Computed values

DFT-r2SCAN predicts that an O atom (bonded to 1 In, 1 Ga and 1 Zn; 3.92 Å from the defect) at an O vacancy (charge 0; the missing O was bonded to 2 In and 1 Ga; nearest metals Ga at 1.5 Å, In at 2.4 Å, In at 2.5 Å, Zn at 2.9 Å and Ga at 2.9 Å) in amorphous mixed oxide of indium, gallium and zinc in the atomic proportions 2:3:1 (remark: such values missed their lab check; a learned potential made the glass) has a nuclear quadrupole coupling constant C_Q of ¹⁷O of 4.74 MHz and a quadrupolar asymmetry parameter η$_{Q}$ of 0.15.

rev-vdW-DF2 gives the band of the rock of CH3 bonded to Si (the highest in wavenumber of 3 such; 3 modes per cell) at the reacting site before the step O-SiMe3* + MgCp2 → O-Mg(C5H5)* + Si(C5H5)Me3 (earlier: SiMe3(NMe2) binds at O-H and loses NMe2 as HNMe2) on α-cristobalite SiO2(101) with 4.9 single silanols per nm² (1.6 nm² cell) (remark: not checked against measurements) an IR intensity per cell with the field normal to the surface of 37 km/mol.

PBEsol on HSE06 geometries gives Hf on Ge's site in α-quartz GeO2 in P3121 (charge +1, spin 1/2, about C1 symmetry, nucleus: Ge with 4 O at 1.73 to 1.76 Å, 3.59 Å from the atom with the most spin) a germanium-73 quadrupole coupling constant (QCC) of -14.7 MHz and a N↑ − N↓ in the atom's Voronoi cell of -0.001 electrons.

DFT (LDA) gives Ba:HfO$_{2}$ in the antipolar Pbca phase, 6.25 cation% Ba, with compensating V_O on 3.12% of O sites (lattice-matched to the polar phase's (111) plane under 0% biaxial strain, own minimum-energy orientation, cation disorder from a single Hf$_{30}$Ba$_{2}$O$_{62}$ SQS) (remark: not checked against measurements) a short lattice constant of the pseudocubic cell of 4.949 Å, a second-longest pseudocubic lattice parameter of 5.065 Å and a length of the longest pseudocubic cell edge of 5.227 Å.

rev-vdW-DF2 predicts that an ordered monolayer of the thiol C6HF5S (R-SH → RS* + H*, R = pentafluorophenyl, H* on a surface anion) on bare (001)-oriented monoclinic HfO$_{2}$ surface (3.79 molecules/nm², 2 per cell) (remark: not checked against measurements; the surface may rebuild to a lower form) has an average reaction energy per adsorbate (uncoated surface and gas as reference, negative = favourable) of -1.71 eV and an area-normalized reaction energy with respect to the uncoated substrate and the vapor (negative values favorable) of -6.5 eV/nm².

r2SCAN+rVV10//rev-vdW-DF2 gives CH$_{3}$CH$_{2}$I* dissociation to CH$_{2}$CH$_{2}$I* and H* on the PhEt-covered Mo(110) surface (1.7 PhEt/nm²) (1.75 nm² cell, PhEt: ethylbenzene) (remark: the same calculation in rev-vdW-DF2 missed its lab check on clean surfaces' barriers; the layer rearranges into a higher form than its reference, and a lower one may exist; the search may have missed a lower arrangement of the layer; any barrier to entering the layer is left out; the saddle is mainly another motion than the bond's breaking; a reactant or product has no intact minimum; further bonds break past the saddle) a transition-state energy referenced to the vapor-phase reactant of -1.15 eV.

r2SCAN+rVV10 predicts that the short-circuited VN(111)/wz-Ga$_{0.67}$Sc$_{0.33}$N(0001)/VN(111) heterostructure with each electrode terminated by its N plane (thickness: 8 cation planes, alloy ordering: zigzag chains of the minority cation, electrodes: B1 VN strained to the film, model: abrupt, single-domain, interface: the one P points away from) (remark: not checked against measurements; an electrode reconstructed) has an areal density of Sc(film)–V(electrode) contacts of 7.0 per nm², a minimum distance between Sc in the film and V in the electrode of 2.95 Å and an average Sc(film)–V(electrode) contact distance of 3.36 Å.

DD-RSH-CAM gives a Na substitutional on Sc in cubic Sc$_{2}$O$_{3}$ in Ia-3 (substitutional site 8a, coordination number 6 with O ligands, mean bond length at the site 2.12 Å) (remark: a charge may not be stable) a zero-phonon line for electron capture in charge state -1 of 5.16 eV, a reorganisation energy λ for electron capture by a centre of charge -1 of 1.51 eV, an average phonon energy ⟨ħω⟩ for electron trapping at a defect of charge -1 of 59 meV, a lower-bound estimate of the Huang–Rhys parameter S for electron trapping in charge state -1 of 25.6, a classical energy barrier to non-radiative electron capture by the defect in charge state -1 of 2.21 eV and a free-to-bound emission peak (radiative electron capture, initial q = -1) of 3.65 eV.

r2SCAN+rVV10 gives CoCp2 adsorbed on bare θ-TaN(0001), ending in Ta (coverage 1.12 per nm², intact) (remark: this method missed its lab check; partly dissociated, with a bond stretched by over 18%; the surface is metastable, as it has a lower form) an adsorption energy E$_{ads}$ (negative = exothermic) of -7.44 eV.

optB88-vdW//rev-vdW-DF2 gives Ru(acac)3 adsorbed on Ru(10-15) precovered with 4.1 CH3 per nm² (1.69 nm² cell, acac: acetylacetonate) (remark: the same calculation in rev-vdW-DF2 missed its lab check on clean surfaces) an E$_{ads}$ (negative if bound) of -3.34 eV and a shift in adsorption energy vs. the clean surface (positive if weaker) of 2.29 eV.

r2SCAN+rVV10//rev-vdW-DF2 gives the reaction Ir(CH2CHCHCH2)* → Ir(CH2CHCHCH)* + H* on Ir(100) (remark: this method puts whole depositions too far uphill) a reaction energy with each species adsorbed separately of -0.20 eV.

r2SCAN+rVV10 predicts that monoclinic (P21/c) ZrO2 with Sr on 3.12% of the cation sites and Nb on 6.25% of the cation sites (stress-free, one quasi-random Zr29Nb2SrO64 cell) (remark: not checked against measurements) has a ΔE relative to the polar Pca2_1 phase of -28.4 meV per formula unit.

r2SCAN+rVV10 predicts that a free-standing α-Ga$_{2}$O$_{3}$(11-20) slab (corundum, R-3c) with 4 cation layers (indexed with a = 5.0 Å, b = 5.0 Å, c = 13.4 Å, no adsorbates) (remark: not checked against measurements) has an interlayer separation Δz between cation planes 1 and 2 (plane 1 at the surface, two-face average) of 2.583 Å and an interlayer separation Δz between cation planes 2 and 3 (plane 1 at the surface, two-face average) of 2.508 Å.

rev-vdW-DF2 predicts that inward hopping of P at the Si termination of NbSi$_{2}$(10-12) (1.0 P nm⁻², initial state: lowest-energy site ≤ 2.15 Å deep, final state: lowest-energy site 2.15–4.3 Å deep) (remark: not checked against measurements; a host atom moved far off its site; metastable, as a structure with a displaced host atom lies over 1 eV lower; the saddle leads to a state with a displaced host atom; not the effective barrier, as the route passes a lower minimum that would trap the atom) has an energy of the saddle point relative to the starting site, without zero-point energy of 0.28 eV.

r2SCAN+rVV10 on rev-vdW-DF2 geometries gives an ordered monolayer of the thiol C12H10S (R-SH → RS* + H*, R = biphenyl-4-yl, H* on a surface anion) on bare rutile SnO$_{2}$(110) (3.11 molecules/nm², 2 per cell) (remark: not checked against measurements; sensitive to the slab's thickness) an average reaction energy per adsorbate (uncoated surface and gas as reference, negative = favourable) of -2.59 eV.

HSE06 on r2SCAN geometries predicts that a Zn atom (bonded to 4 O; 3.44 Å from the defect) at an O vacancy with one H 4.3 Å away (charge +1; as H on metal; the missing O was bonded to 2 In and 1 Ga; the metals nearest to the vacant site are Ga at 1.9 Å, In at 2.4 Å, In at 2.9 Å, Zn at 3.3 Å and Zn at 4.0 Å) in low-density a-InGaZnO$_{4}$ (ρ = 4.75 g/cm³) (remark: such values missed their lab check; a learned potential made the glass) has a ⁶⁷Zn quadrupole coupling C_Q (eQV_zz/h) of -32.6 MHz.

DD-PBE0 on HSE06 geometries gives Ca on Zr's site next to Ti on Zr's site in monoclinic ZrO2 in P21/c (charge -1, spin 1/2, about C1 symmetry, nucleus: Ti with 6 O at 1.84 to 2.15 Å, part of the defect, 2.83 Å from the atom with the most spin) (remark: not checked against measurements; this charge is never the stable one) a ⁴⁷Ti quadrupolar coupling constant of -18.2 MHz.

HSE06 ΔSCF on r2SCAN+rVV10 geometries gives an S atom (in SH; bonded to H, and to In of the surface) of the adsorbed product of the step H2S → SH* + H* (H2S dissociates at a bond to H) on pristine InAs(110) (0.64 nm⁻² coverage) (remark: its lab check passed, but had no case like this; the product may have lower forms) a S 2p3/2 binding energy (referenced to the vacuum level of the adsorbate-free surface, calibrated to one measured line) of 165.97 eV.

DFT-HSE06 predicts that a V_O–2F complex near the Al$_{2}$O$_{3}$/Al$_{0.25}$Ga$_{0.75}$N(0001) interface (0.8 Å deep in a-Al$_{2}$O$_{3}$ on Ga-face Al$_{0.25}$Ga$_{0.75}$N (0001), interface 1) (remark: one site in one model; a nearby site is lower; a lower state of another sort isn't counted; a lower structure may be missing; not checked against measurements) has an E$_{pass}$ (vs. F$_{2}$ molecules, E$_{F}$ at Al$_{0.25}$Ga$_{0.75}$N midgap, exothermic if negative) of -7.40 eV and a passivation reaction energy (negative if exothermic) from 2 HF, releasing H2 (Fermi level at mid-gap of Al0.25Ga0.75N) of -1.59 eV.

r2SCAN ΔSCF on r2SCAN+rVV10 geometries gives a surface Si atom (bonded to 3 C, and to O of the adsorbate; level with the adsorbate-free surface's top heavy atom; one of 2 alike) beside reacted acetic acid (split into C2H3O2 (on C and Si) and H (on C)) on bare 4H-SiC(11-20) (coverage 0.93 per nm²) (remark: other products may be lower) a Si 2p3/2 binding energy (referenced to the vacuum level of the adsorbate-free surface, calibrated to one measured line) of 105.56 eV, a Si 2p3/2 CLS relative to the substrate component of 0.03 eV, a Si 2p3/2 BE shift from the substrate line (initial-state part only) of -0.30 eV and a final-state contribution to the Si 2p3/2 core-level shift relative to the substrate peak of 0.33 eV.

DFT-r2SCAN gives vanadium diffusion via vacancies in trigonal Nb$_{2}$N in P-31m (substitutional on the Nb site, paired with V_Nb) (remark: this method missed its lab check) an E$_{a}$ for diffusion at constant c$_{v}$ of 2.83 eV.

r2SCAN on HSE06 geometries gives Re on Al's site in α-Al2O3 in R-3c (charge +1, spin 3/2, about C3 symmetry, nucleus: Al with 6 O at 1.85 to 1.97 Å, 3.3 Å from the atom with the most spin, mean of 3 alike) (remark: the isotropic part lacks core polarization) a ²⁷Al Fermi contact coupling A$_{iso}$ of 5.93 MHz and a ²⁷Al dipolar hyperfine coupling b (A$_{∥}$ = a$_{iso}$ + 2b) of 0.79 MHz.

rev-vdW-DF2 predicts that the band of the Si-H stretch of SiH bonded to Ge and two Si (one mode per cell) beside the reacting site before the step GeH4(g) → GeH3* + H* (at two bonded surface atoms (bare Ge and bare Ge)) on otherwise H-terminated Si(110) (1.3 nm² supercell) has a mean internuclear distance r of the bonds taking part in the stretch of 1.511 Å.

DFT-HSE06 predicts that interstitial-type F defect near the boundary of non-crystalline Al$_{2}$O$_{3}$ on non-crystalline InGaZnO$_{4}$ (a-InGaZnO$_{4}$, 6.3 Å from interface 2, bonding 2 In (charge +1) / 2 In + 1 Zn (charge -1)) (remark: one site in one model; includes a wider rearrangement of the stack; involves a charge at which the stack's own anions bond to each other; the defect moves or rebonds away from this site; not converged with the cell's size; its depth differs with its charge; this method missed its lab check) has an E(+1/-1) − E$_{V}$, with E$_{V}$ of amorphous InGaZnO$_{4}$ of 1.38 eV, an E$_{CBM}$(a-InGaZnO$_{4}$) − ε(+1/-1) of 1.25 eV, an E(+1/-1) − E$_{V}$, with E$_{V}$ of amorphous Al$_{2}$O$_{3}$ of 1.31 eV and an E$_{CBM}$(a-Al$_{2}$O$_{3}$) − ε(+1/-1) of 4.13 eV.